compound & symmetry & case & functional & remark & result & expt. \\
\hline
HfSnS2Se2 & Pm & +2% [001] uniaxial strain & DFT (LDA) & - & calculated energy band gap 0.00 eV & - \\
HfTi3O8 & Cm & +1.2% biaxial strain in the (010) plane & DFT (PBEsol) & - & longest Hf–X distance (X = first-shell neighbor) 2.229 angstrom; strain perpendicular to the (010) plane -0.942 % & - \\
ordered MoSe0.25Te1.75 & P3m1 & - & rev-vdW-DF2 & - & calculated minimum direct band gap 0.650 eV & - \\
δ-zirconium dihydride & - & - & DFT (PBEsol) & - & lowest zone-centre optic mode frequency (negative when imaginary) 1082 cm^-1 & - \\
Cs2PbSnI6 & Pmc21 & biaxial ε∥ = +0.75%, (001) plane & DFT (PBE) & doubtful: the k-points may have missed a band edge, or a crossing of bands & reciprocal of the direction-averaged inverse hole effective mass 0.780 mₑ & - \\
ordered Ta0.5Nb0.5SSe & - & freestanding sheet & DFT (PBEsol) & doubtful & near-Fermi-level density of states (DOS, window half-width ≈ 0.2 eV) 0.514 states/eV per atom & - \\
wurtzite BP & P63mc & +1% biaxial strain in the (0001) plane & DFT (PBE) & - & lowest zone-centre optic mode frequency (negative when imaginary) 214.6 cm^-1; orientationally averaged electronic relative permittivity εr,∞ 9.089 & unstrained BP (zinc-blende, F-43m): electronic permittivity 8.2 \\
ZrTi3Si4 & Pmm2 & - & PET-OMAD-S (machine-learned potential) & without LO-TO splitting & top zone-centre optical mode 392 cm^-1 & - \\
rutile (titania) & - & +3% (100) biaxial strain, out-of-plane dimension fixed & GFN1-xTB (tight binding) & - & lowest zone-centre optic mode frequency (negative when imaginary) -220.5 cm^-1 & - \\
MoFeNi & P3m1 & - & PET-OMat-S (machine-learned potential) & - & c11 214.4 GPa; c12 223.9 GPa; c13 72.09 GPa; c33 333.2 GPa; c44 19.96 GPa & - \\
InBeN & Cmce & - & DFT (r2SCAN) & - & E_form -0.47 eV per atom & - \\
SrFeO2 & P4/mmm & - & DFT (PBE) & - & magnetization M 1.00 μB/atom & - \\